Simulation summary

Formula, Case, Theory, Remark, N(film)–Mo(electrode) contacts per unit interface area [per nm²], Shortest N(film)–Mo(electrode) distance [Å], "avg. contact length, film N to electrode Mo [Å]", Al(film)–Mo(electrode) contacts per unit interface area [per nm²], Shortest Al(film)–Mo(electrode) distance [Å], "avg. contact length, film Al to electrode Mo [Å]"
wurtzite-phase Al₀.₆₇Sc₀.₃₃N(0001) layer between two molybdenum (110) contacts held at the same potential, "8 cation planes thick, ordered alloy with zigzag chains of the rarer cation, bcc Mo strained to fit the film, single domain, with Si in place of all the outermost cations at its top interface, polarized toward the top interface, at the interface that the polarization points away from", r²SCAN+rVV10, not checked against measurements, 19.3, 2.06, 2.32, 13.3, 2.66, 2.92